[PBEsol] ZrB2 (zirconium boride) (P6/mmm), AlB2-type phase, under pure shear stress on (11-20) along [0001] (remark: the same calculation in r2SCAN missed its lab check; in r2SCAN an instability sets in before the peak): ideal shear strength (first peak of the true stress) = 51.2 GPa
[RPBE] AlN (aluminium nitride) (P63mc), ordered alloy with manganese at a site fraction x = 1/8 on the aluminum sublattice, hexagonal wurtzite, P3m1-symmetric Al7MnN8 cell with no net charge, shear deformation in the (10-10)[-12-10] system, otherwise stress-free (remark: not checked against measurements; earlier instabilities weren't tested): ideal shear strength (first peak of the true stress) = 13.8 GPa, engineering shear strain at the peak stress = 21 %, change in the ideal shear strength from the pure host's = -23.0 %